[optB88-vdW] boron arsenide (P63/mmc, no. 194), isolated sheet, 2 layers: valence band maximum below the vacuum level = 5.16 eV
[r²SCAN] In2Ga4AsSb5 (Pm, no. 6), Sn substitutional on Sb (SnSb) (site 4 of 5), 10% Sn: density of states within about 0.4 eV of the Fermi energy = 0.112 states/eV per atom
[PBE] BN, sheet: average in-plane Young's modulus of the sheet = 275.4 N/m
[MS2] Ga4TeSeS2 (Cm), sheet, 2 layers (remark: doubtful): valence band maximum below the vacuum level = 5.72 eV
[PBE+D3] Sr2H3I (P-3m1), Se substituting for I, 1 in 4 (remark: doubtful: the run may have ended in a false, metastable or unconverged electronic or spin state): net spin magnetic moment per cell = 0.000 Bohr magnetons, highest spin moment of any atom = 0.000 Bohr magnetons
[rev-vdW-DF2] 4H-niobium diselenide, isolated sheet, 2 layers: density of states within about 0.2 eV of the Fermi energy = 0.908 states/eV per atom
[PBE] Ti3CN2(10-10) slab (P-3m1, no. 164), 7.9 Å film: mean distance to the closest neighbouring atom = 1.985 angstrom, slab thickness between the outermost nuclei = 6.605 angstrom, shortest nearest-neighbor distance = 1.895 angstrom
[PBEsol] TaW3S4Se4 (P3m1, no. 156): density of states within about 0.4 eV of the Fermi energy = 0.183 states/eV per atom
[LDA] CdI2-type tin diselenide, isolated sheet, 1 layer: electron affinity = 5.38 eV [experiment: SnSe2 (P-3m1): electron affinity 5.18 eV (n-type)]
[PBE] Li2TaNbO6(11-20) slab (R-3, no. 148), 5.2 Å film (remark: doubtful: the cells may differ in a second way, such as a distortion that only some of them made, so their differences needn't come from the stated change): E_surf = 0.67 J/m2
[r²SCAN] Ag2NiSn (Pmn21, no. 31): volume per atom = 16.5 Å3/atom
[vdW-DF2] hexagonal La2O3 (P-3m1), (11-20) surface, 7.8 Å film: E_surf = 1.20 J/m2
[LDA] In4AsPO10 (P1, no. 1): electron effective mass = 0.62 m_e
[LDA] TaSnSe4 (P2/m, no. 10) (remark: doubtful: it includes the strain energy of another functional's geometry): formation enthalpy = -0.53 eV/atom
[MACE-MPA-0 (machine-learned potential)] Mg3ZnSi4N8 (P1, no. 1): formation enthalpy = -1.14 eV/atom
[PBE+D3(BJ)] Sn2Pt2S7Se (P3m1, no. 156): unit-cell parameter a = 3.634 angstrom, unit-cell edge length c = 21.38 angstrom
[PBEsol] ordered Ni3Ge0.5Si0.5 (P4/mmm, no. 123), Al substitutional on Ni (AlNi) (next to 8 Ni and 4 Si), 16.7% Al: density of states within about 0.4 eV of the Fermi energy = 0.619 states/eV per atom
[rSCAN] Ba2Te3(110) slab (I41md, no. 109), 4.7 Å film: valence band maximum below the vacuum level = 4.50 eV
[PBEsol] α-Sr2VO4(001) slab, 6.3 Å film: E_surf = 0.69 J/m2
[PBE] PtNi3GeSi (P3m1), Pd substituting for Pt (10-fold site), 25% Pd: density of states within about 0.4 eV of the Fermi energy = 0.483 states/eV per atom
[HSE06] Cd3CoSe2S2 (Amm2, no. 38): highest spin moment of any atom = 2.599 Bohr magnetons
[PBEsol] MgVSbO6 (Cm, no. 8): formation enthalpy = -2.03 eV/atom
[PBE] CuAu-ordered In0.5Ga0.5Sb, Cd substitutional on In (CdIn), 12.5% Cd: unit-cell parameter a = 4.517 angstrom, unit-cell edge length c = 6.492 angstrom, mean dopant-site bond length (CN = 4) = 2.816 angstrom, lattice volume change on a per-atom basis = -0.328 %
[SevenNet-0+D3(BJ) (machine-learned potential)] SrCa2Ga3Ge3H3 (R3, no. 146): transverse elastic wave velocity in the polycrystal = 1.901 km/s, Debye temperature Θ_D from the average sound velocity = 245.1 K
[PBEsol] Ba3In2O6 (I4/mmm, no. 139): formation enthalpy = -2.27 eV/atom
[r²SCANh] La3YO6 (P3m1), (11-20) surface, 3.8 Å film: theoretical min. direct gap = 3.966 eV
[PBE] titanium dioxide (C2221, no. 20), F substitutional on O (FO) (site 3 of 3), 1 in 24: unit-cell parameter a = 5.955 angstrom, lattice parameter b = 10.34 angstrom, unit-cell edge length c = 9.703 angstrom, mean dopant-site bond length (CN = 2) = 1.953 angstrom, lattice volume change on a per-atom basis = 1.013 %
[PBE] fcc palladium(001) slab, 17.7 Å film: workfunction = 5.09 eV [experiment: Pd (Fm-3m): work function 5.12 eV (given as chemical potential of solid metal)]
[LDA] MgZnTe2 (R3m), (11-20) surface, 4.4 Å film: electron affinity = 3.35 eV
[revPBE] Pd2Au(001) slab (Cmcm, no. 63), 9.9 Å film: density of states within about 0.2 eV of the Fermi energy = 1.194 states/eV per atom
[PBE] tin monosulfide(010) slab (Pnma, no. 62), 4.0 Å film: valence band maximum below the vacuum level = 5.17 eV [experiment: SnS (Pnma): ionisation energy 4.71 eV (single crystal, 300 K, XPS)]
[SCAN] ordered In0.5Ga0.5N, thin film exposing the (11-20) face, about 8 Å thick (on the ordered crystal's own axes), with Sb for the outermost In: theoretical min. direct gap = 1.577 eV